First-principles data

r2SCAN+rVV10 predicts that the etch step (*Si)2(*SiH)SiBr + Br2(g) → (*Si)(*SiH)SiBr2 + *SiBr (Br2 breaking the Si-Si back bond) on Si(100)-(2×1), with one H on each dimer atom (1.18 nm² cell) has a length of the new Si-Br bond in the product (shorter of two) of 2.25 Å and a length of the new Si-Br bond in the product (longer of two) of 2.33 Å.